DFT results

Task: estimate the optB88-vdW//rev-vdW-DF2 result for the reaction 2 RuCp2(g) + 3 SiH2I2(g) → Ru2Si3(s) + 10 C2H2(g) + 3 H2(g) + 3 I2(g) (remark: this method missed its lab check, putting depositions too far uphill).
Answer: electronic contribution to the reaction energy 21.19 eV, reaction free energy at 200 °C with each gas at 1 bar 12.09 eV, reaction free energy at 300 °C with each gas at 1 bar 10.40 eV and reaction free energy at 400 °C with each gas at 1 bar 8.69 eV

Task: estimate the HSE result for W_Ga + H near the interface of amorphous SiO₂ on amorphous InGaZnO₄ (distance from interface 1 into the amorphous InGaZnO₄: 6.1 Å) (remark: one site in one model; includes a wider rearrangement of the stack; an unsure charge correction; the passivant doesn't stay bonded at the defect; not checked against measurements).
Answer: Eb (positive if bound) vs. interstitial H 6.0 Å into amorphous InGaZnO₄, EF at the valence band maximum of amorphous InGaZnO₄ -0.37 eV, Eb (positive if bound) vs. interstitial H 6.0 Å into amorphous InGaZnO₄, EF at mid-gap of amorphous InGaZnO₄ -0.37 eV and binding energy (positive if bound) relative to interstitial H 6.0 Å into the amorphous InGaZnO₄, Fermi level at the CBM of amorphous InGaZnO₄ -0.21 eV

Q: What does a collision-limit estimate on r2SCAN-D4//PBE0-D3(BJ) give for the gas-phase reaction CoCl2(py) → CoCl2 + pyridine (py: pyridine) (remark: not checked against measurements)?
A: The upper-bound log10 k(p→∞) at 200 °C, with k in s⁻¹ is 3.8, the upper-bound log10 k(p→∞) at 300 °C, with k in s⁻¹ is 6.2 and the upper-bound log10 k(p→∞) at 400 °C, with k in s⁻¹ is 7.9.

Task: estimate the r2SCAN+rVV10 result for the band of the N-H stretch of weakly hydrogen-bonded NH bonded to two Si (one mode per cell) at the reacting site after the step N-MoF5* + N2H4 → N-MoF4(NHNH2)* + HF (earlier: MoF6 binds at N-H and loses F as HF; one surface proton had also moved) on (0001)-oriented β-Si₃N₄ with 6.0 NH₂ and 6.0 NH surface species per nm² (cell covering 1.5 square nanometres) (remark: the product may have lower forms).
Answer: average length of the bonds undergoing the stretching vibration 1.018 angstrom, axial component of the bond's Cartesian interatomic force constant 39.7 eV/Å² and hydrogen-bonding distance r(H···F) 2.24 angstrom

Q: What does HSE06 ΔSCF on r2SCAN geometries give for an O atom (neighbours Ga at 1.81 Å (which has 4 O), Zn at 1.96 Å (4 O), In at 2.11 Å (5 O)) in amorphous 1:3:2 indium-gallium-zinc oxide (pristine structure from quench run 2) (remark: not checked against measurements; a learned potential made the glass)?
A: The XPS chemical shift ΔEb of the O 1s level relative to its mean in the defect-free film is -0.85 eV.

Task: estimate the rev-vdW-DF2 result for Ag_Co in CoSi(100) (Co/Si-terminated, site depth 3.0 Å).
Answer: perpendicular height of silver measured from the outermost atoms of the clean surface -2.93 angstrom, Ag displacement from the ideal lattice site 0.13 angstrom, r(Ag–nearest Si) 2.47 angstrom, r(Ag–nearest Co) 2.66 angstrom, Bader charge on Ag -0.42 e and largest atomic displacement in the host lattice 0.34 angstrom

Task: estimate the GGA-PBEsol result for wurtzite GaN with 8.33% Zn and 8.33% Hf on the cation sublattice (relaxed lattice parameters and positions (zero stress), one Ga₄₀Zn₄Hf₄N₄₈ SQS, no configurational averaging) (remark: not checked against measurements).
Answer: a-axis lattice parameter 3.224 angstrom and c-axis lattice constant 5.200 angstrom

Q: What does rev-vdW-DF2 on r2SCAN+rVV10 geometries give for the reaction Si-N + H2 → Si-H + H-N of one molecule with one Si-N bond in amorphous SiOCN with 11 at.% H (Si₄₀O₄₀N₁₈C₁₀H₁₄ model) (single representative site, bond length 1.77 Å, nearest neighbors 1 O, 2 N and 1 C for the attacked Si and 3 Si for the leaving N, Si–N–Si angles of 107° and 122° with the breaking bond) (remark: not checked against measurements; the glass is a bond-switching model)?
A: The energy of the pre-reaction complex relative to the gas-phase molecule and the bare glass is 1.36 eV.